Computed values

With BEEF-vdW, we obtain for CaSc2In3 (space group P4/mmm) a density of states within about 0.4 eV of the Fermi level of 0.728 states/eV per atom.
With HSE12, we obtain for ordered VW2.5Mo2.5 (space group C2/m) a density of states within about 0.4 eV of the Fermi level of 0.331 states/eV per atom.